Calculations on rhombohedral ordered Mg0.5Cd0.5CaO2 (R3m) with DFT (r2SCAN) yield a formation energy from the elements of -2.43 eV/atom.
With rSCAN, we obtain for Cs2Ag2TiS4 (C222) a formation energy from the elements of -1.18 eV/atom.
Calculations on tetragonal Cr4 Ir1 Rh3 (I4/mmm) with RPA@r2SCAN yield a formation energy from the elements of -0.14 eV/atom.
Calculations on trigonal Ba1 In3 La1 Zn1 (P3m1) with DFT (r2SCAN) yield a formation energy from the elements of -0.59 eV/atom.
With DFT (r2SCAN), we obtain for tetragonal ordered TiIn0.5Al0.5 (P4/mmm) a formation energy from the elements of -0.36 eV/atom.
With DFT-PBEsol, we obtain for MgCdO2 (R-3m) a formation energy from the elements of -1.87 eV/atom.
With DFT (r2SCAN), we obtain for orthorhombic Co3 Fe1 N2 Ni2 Zn2 (Fmmm) a formation energy from the elements of -0.11 eV/atom.
With PET-OMat-S (machine-learned potential), we obtain for tetragonal Pd1 Pt1 Zn1 Zr1 (I-4m2) a formation energy from the elements of -0.80 eV/atom.